Crystal	Symmetry	System	Functional	Result	experiment
V3O2F5	Immm	at 300 K	r2SCAN+U	intragranular κ_lat along the a axis (grain size 100 nm) 7.5 W m-1 K-1; b-axis lattice thermal conductivity of a single 100 nm grain 6.3 W m-1 K-1; intragranular κ_lat along the c axis (grain size 100 nm) 2.5 W m-1 K-1	-
Sr2ZnMoO6	Fm-3m	holes	r2SCAN+SOC	thermoelectric power at 600 K and a carrier density of 1e+18 cm⁻³ 792 μV/K; thermoelectric power at 600 K and a carrier density of 1e+19 cm⁻³ 593 μV/K; thermoelectric power at 600 K and a carrier density of 1e+20 cm⁻³ 395 μV/K; thermoelectric power at 600 K and a carrier density of 1e+21 cm⁻³ 197 μV/K	-
Hg2CdS3	Cmc21	-	HSE06+SOC	Seebeck coefficient at zero doping and 600 K with 1/τ(E) ∝ DOS(E) -832 μV/K; Seebeck coefficient at zero doping and 900 K with 1/τ(E) ∝ DOS(E) -543 μV/K	-
dibarium trisilicate	P2_1/c	at 300 K	r²SCAN	third- to second-order force ratio F_3/F_2 in percent at classical thermal displacements 14; Γ_4ph as a percentage of Γ_total for heat-carrying phonons 14; coherences' conductivity κ_C as a percentage of total lattice thermal conductivity 26	-
Al4ZnAs4Se	R3m	-	r²SCAN	highest thickness-shear piezoelectric coupling K² 0.1 %; highest transverse thin-film piezoelectric coefficient e_31,f 0.07 C/m2; energy harvesting figure of merit in the optimum orientation 0.1 GPa	-
Pt2Pd3Fe	Cmmm	-	PBEsol	electron-phonon resistivity at 300 K 7.1 μΩ·cm	-
Y3Co2Ge3	Cmcm	-	r²SCAN	u_rms(Y) along a at 298 K 0.081 angstrom; √⟨u_b²⟩ of Y at 298 K 0.076 angstrom; root mean square atomic displacement (Y, ∥ c, 298 K) 0.071 angstrom; u_rms(Co) along a at 298 K 0.074 angstrom; √⟨u_b²⟩ of Co at 298 K 0.085 angstrom; root mean square atomic displacement (Co, ∥ c, 298 K) 0.086 angstrom	-
Al2CuAgS4	I-42m	-	r²SCAN	maximum phonon frequency 497 cm^-1; highest longitudinal-optic mode frequency at the Brillouin zone centre 495 cm^-1; mean phonon frequency 239 cm^-1; Debye temperature θ_D from the average phonon frequency 459 K; width of the largest phonon bandgap 44 cm^-1; vibrational zero-point energy 44.5 meV per atom	-
ordered Mg0.5Zn0.5Se	R3m	-	r2SCAN and r2SCAN+rVV10	highest infrared-active longitudinal optical mode frequency 340 cm^-1	-
AgInTeSe	Cc	electrons	HSE06+SOC	thermoelectric power at 600 K and a carrier density of 1e+18 cm⁻³ -283 μV/K; thermoelectric power at 600 K and a carrier density of 1e+19 cm⁻³ -120 μV/K	-
HgCsBr3	P3_121	valence-band holes	r2SCAN+SOC	thermoelectric power at 900 K and a carrier density of 1e+18 cm⁻³ 695 μV/K; thermoelectric power at 900 K and a carrier density of 1e+19 cm⁻³ 498 μV/K; thermoelectric power at 900 K and a carrier density of 1e+20 cm⁻³ 300 μV/K; thermoelectric power at 900 K and a carrier density of 1e+21 cm⁻³ 104 μV/K	-
face-centered cubic lead	-	-	r²SCAN	electron-phonon resistivity at 300 K 18.0 μΩ·cm	resistivity 20.8 μΩ cm (fcc, 295 K)